First-principles data

formula & symmetry & system & theory & result & experiment \\
\hline
PbF₂ & P4₂/mnm & - & DFT (PBEsol) & mean clamped-ion dielectric constant 3.121; mean long-wavelength refractive index 1.767; optical birefringence (extraordinary minus ordinary) 0.059 & PbF2 (phase not stated): electronic permittivity 3.08, refractive index 1.742 (at 1000 nm) \\
Mo₃Fe₅ & Im-3m & - & SevenNet-l3i5 (machine-learned potential) & lowest optical-branch frequency at the BZ center (negative for an imaginary mode) 79.25 cm⁻¹ & - \\
NaLi3H8N4 & C2 & at 3 GPa & DFT (PBE) & theoretical direct gap E_g,dir 3.298 eV & - \\
AlAgPtRu & F-43m & - & DFT (PBEsol) & mean density of states in a window of roughly ±0.4 eV centred on E_F 0.863 states/eV per atom & - \\
HfTiO4 & I-4m2 & at 10 GPa & HSE06 hybrid DFT & theoretical direct gap E_g,dir 4.120 eV & - \\
SnSi₅C₆ & P3m1 & - & DFT (PBEsol) & bulk modulus 202 GPa & - \\
NbTaLiKO₆ & R3 & - & SevenNet-0 (machine-learned potential) & E_form -2.56 eV per atom & - \\
MoSeTe & - & two-dimensional crystal & PW91 & theoretical bandgap 1.27 eV & - \\
CrHg6 & Fm-3m & - & DFT (PBEsol) & V/N 22.6 Å3/atom & - \\
Mo₂Ta & I4/mmm & - & DFT (PBE) & density 12.52 g/cc; average nearest-neighbor distance 2.755 angstrom; cell length a 3.201 angstrom; lattice constant c 9.657 angstrom; ⟨d⟩ from the Mo site to its 10 NNs 2.851 angstrom & - \\
MoTiBa₂O₆ & P4/mmm & - & DFT (PBEsol) & E_form -2.88 eV per atom & - \\
InBN₂ & P3m1 & - & DFT (PBEsol) & hole effective mass (harmonic mean over directions) 0.373 m0 & - \\
Ca₃CTe & Pm-3m & -2.25% uniaxial deformation along [001] & RPBE & lowest optical-branch frequency at the BZ center (negative for an imaginary mode) 62.73 cm⁻¹ & - \\
WCu₂Li₂S₄ & I-42m & - & DFT-LDA & mean density of states in a window of roughly ±0.2 eV centred on E_F 0.799 states/eV per atom & - \\
GaPtY & P-62m & - & PET-OMat-S (machine-learned potential) & lowest optical-branch frequency at the BZ center (negative for an imaginary mode) 73.79 cm⁻¹ & - \\
MoTaHfC₃ & C2 & - & vdW-DF-cx & mean density of states in a window of roughly ±0.4 eV centred on E_F 0.388 states/eV per atom & - \\